## Sn$_3$SSe$_2$ (space group #164), (10$\bar{1}$0) surface, thickness t = 10.8 Å
MACE-MPA-0 (machine-learned potential) results
surface energy σ: 0.20 J/m2

## YIn2Cu3O6 (space group C2/m), (010) surface, 5.1 Å film
MACE-MPA-0 (machine-learned potential) results
surface energy σ: 0.83 J/m2

## Cu$_3$InO$_2$ (space group #166), (0001) surface, thickness t = 6.5 Å
RPBE results
remark: doubtful: it includes the strain energy of another functional's geometry
surface energy σ: -0.01 J/m2

## HfMoN2 (space group P-6m2), (11-20) surface, 7.4 Å film
DFT (LDA) results
remark: doubtful: it includes the strain energy of another functional's geometry
surface energy σ: 2.77 J/m2

## TiSi$_3$C$_4$ (space group #156), (11$\bar{2}$0) surface, thickness t = 7.8 Å
DFT (LDA) results
remark: doubtful: it includes the strain energy of another functional's geometry
surface energy σ: 2.52 J/m2

## CoVSi (space group #62), (0 1 0) surface, thickness t = 7.1 Å
DFT (LDA) results
remark: doubtful: it includes the strain energy of another functional's geometry
surface energy σ: 3.51 J/m2

## ScCdInO4 (space group R3m), (11-20) surface, 6.8 Å film
DFT-r2SCAN results
surface energy σ: 1.11 J/m2

## ZnCdMg$_2$O$_4$ (space group #99), (1 1 0) surface, thickness t = 8.8 Å
DFT-PBEsol results
surface energy σ: 0.64 J/m2

## AlIn$_4$P$_3$Sb$_2$ (space group #160), (0 1 0) surface, thickness t = 6.4 Å
DFT-PBE results
remark: doubtful: it includes the strain energy of another functional's geometry
surface energy σ: 0.51 J/m2

## InN (space group #216), (1 1 0) surface, thickness t = 3.6 Å
DFT (LDA) results
surface energy σ: 1.39 J/m2

## β-TaNO (space group P21/c), (010) surface, 10.1 Å film
DFT-PBE results
surface energy σ: 2.95 J/m2

## NiCoGe$_2$ (space group #26), (0 1 0) surface, thickness t = 5.9 Å
PET-OMAD-S (machine-learned potential) results
surface energy σ: 2.11 J/m2